DFT results

## (11-20) CaRuGa2 surface (space group R-3m), 10.5 Å film
r2SCAN meta-GGA results
work function Φ: 3.9 eV

## TiMnSe4 (space group C2/m), sheet, 2 layers
rev-vdW-DF2 results
near-Fermi-level density of states (DOS, window half-width ≈ 0.2 eV): 0.375 states/eV per atom
spin polarisation near the Fermi level: -34.90 %
highest spin magnetic moment among all atomic sites: 2.639 Bohr magnetons

## OsAl, (110) film, about 11 Å thick, with Fe for the outermost Os
DFT (PBEsol) results
mean nearest-neighbour distance: 2.540 Å
thickness between the outermost atoms: 8.575 Å
nearest-neighbor distance between a substituted site and the rest of the film: 2.511 Å

## (100) Ag5Se2S surface (space group Imm2), 4.4 Å film
DFT-LDA results
remark: doubtful
near-Fermi-level density of states (DOS, window half-width ≈ 0.2 eV): 0.322 states/eV per atom

## BiSb3Se4Te2 (space group Cm), sheet, 1 layer
PBEsol+D3(BJ) results
VBM depth below vacuum: 5.7 eV

## Ta3NiS6 (space group P6322), neutral Ni_S, 40-atom cell, from the pure elements
r2SCAN meta-GGA results
E_f: 3.5 eV

## (10-10) MgLaPd surface (space group P-62m), 13.2 Å film
r2SCAN+SOC results
remark: doubtful: it includes the strain energy of another functional's geometry
surface formation energy: 1.0 J m-2

## (100) BeCu2Br4 surface (space group I-42m), 5.6 Å film
r2SCAN meta-GGA results
calculated VBM–CBM gap: 2.9 eV

## MnPt3O8, Cr_Pt in a sheet, 1 in 9
HISS results
remark: doubtful
calculated largest spacing between adjacent energy levels near the Fermi level: 2.353 eV

## NbNiB2 (space group Pnma)
r2SCAN+rVV10 results
volume: 10 Å^3/atom

## InSiS3, sheet
HSEsol results
VBM depth below vacuum: 6.9 eV

## FeNi3B2 (space group C2), neutral Ni vacancy (next to 4 B, 4 Fe and 7 Ni), 36-atom cell, from the pure elements
MACE-MPA-0 (machine-learned potential) results
E_f: 1.6 eV

## (100) Cu2InAlS4 surface (space group I-42m), 10.8 Å film
DFT (PBEsol) results
electron affinity χ: 4.1 eV

## Sn3Te (space group P4/mmm), S_Te, 1 in 8
r2SCAN meta-GGA results
substitution energy E_sub: -0.3 eV

## (010) MgSnO2 surface (space group Ama2), 9.3 Å film
HSE06 hybrid DFT results
electron affinity χ: 2.2 eV

## rhombohedral NaNbO3 (space group R3c)
DFT-LDA results
calculated VBM–CBM gap: 2.7 eV
experimental value: NaNbO3 (Pbcm): band gap 3.26 eV

## (010) ZrMnGe surface (space group Pnma), 5.6 Å film
r2SCAN meta-GGA results
calculated VBM–CBM gap: 0.0 eV

## Sn2GeZnO4 (space group Pm)
HSE06 hybrid DFT results
calculated VBM–CBM gap: 1.3 eV

## In4Ga4P7As (space group P1), neutral V_Ga (site 1 of 4), 32-atom cell, from the pure elements
optPBE-vdW results
remark: doubtful: it includes the strain energy of another functional's geometry
E_f: 3.1 eV

## Sc5Fe2Cu (space group Fmmm), Li_Cu, 1 in 4
PET-OMat-S (machine-learned potential) results
substitution energy E_sub: 1.0 eV

## (010) SnSi3CGe3 surface (space group Amm2), 12.3 Å film
HSE06 hybrid DFT results
near-Fermi-level density of states (DOS, window half-width ≈ 0.2 eV): 0.220 states/eV per atom

## GeSeTe (space group C2/m)
r2SCAN+D3(BJ) results
lattice parameter a: 14.48 Å
length of lattice vector b: 3.735 Å
unit-cell edge length c: 6.501 Å
density ρ: 5.291 g/cc
mean nearest-neighbour distance: 2.476 Å
angle between the a and c axes of the conventional cell: 94.24 degrees
experimental value: GeSeTe (α): density 5.6 g/cm³

## CsH (space group P63/mmc)
HSE06 hybrid DFT results
lattice parameter a: 4.407 Å
unit-cell edge length c: 7.617 Å
density ρ: 3.471 g/cc
mean nearest-neighbour distance: 3.178 Å
shortest interatomic distance: 3.178 Å
experimental value: CsH (rock salt, Fm-3m): density 3.41 g/cm³ (X-ray density)

## Mg2NbRh4In (space group P4/mmm), Ge_In, 1 in 4
DFT (PBEsol) results
substitution energy E_sub: -0.1 eV

## CdZn4SeTe4 (space group Imm2)
DFT (PBEsol) results
calculated VBM–CBM gap: 1.0 eV

## Cd5SSeTe3 (space group P1), Ga_Cd (next to 1 S, 2 Se and 1 Te), 1 in 15
DFT (PBEsol) results
substitution energy E_sub: 0.8 eV

## Sc3Pd4Ag (space group R-3m)
HSE03 results
near-Fermi-level density of states (DOS, window half-width ≈ 0.4 eV): 0.498 states/eV per atom

## Zn6S3Se2Te (space group P3m1), Cu_Zn (site 4 of 6), 1 in 18
DFT (PBEsol) results
remark: doubtful
cell spin magnetic moment: 0.245 Bohr magnetons
highest spin magnetic moment among all atomic sites: 0.114 Bohr magnetons

## (111) Na2PdH6 surface (space group Fm-3m), 16.7 Å film
HSE06 hybrid DFT results
electron affinity χ: 2.3 eV

## (11-20) NiCuSn2 surface (space group P-3m1), 8.0 Å film
MACE-MPA-0 (machine-learned potential) results
surface formation energy: 0.9 J m-2

## (110) Fe5O8 surface (space group C2/m), 14.3 Å film
DFT (PBEsol) results
near-Fermi-level density of states (DOS, window half-width ≈ 0.2 eV): 0.619 states/eV per atom
spin polarisation near the Fermi level: -84.47 %
highest spin magnetic moment among all atomic sites: 3.557 Bohr magnetons

## (110) Ag3CuAl2 surface (space group P4mm), 4.3 Å film
HSEsol results
work function Φ: 4.3 eV